Computed values

compound  symmetry  case  theory  result
V5Mo3  P4/mmm  (110) surface, 10.7 Å film  HISS  density of states within about 0.2 eV of the Fermi level 0.647 states/eV per atom
MnCoPt2Ni2 intermetallic  No. 10  (110) surface, 13.7 Å slab  PBEsol  density of states within about 0.2 eV of the Fermi level 1.202 states/eV per atom; spin polarisation near the Fermi level -14.19 %; largest spin moment on one atom 3.528 μB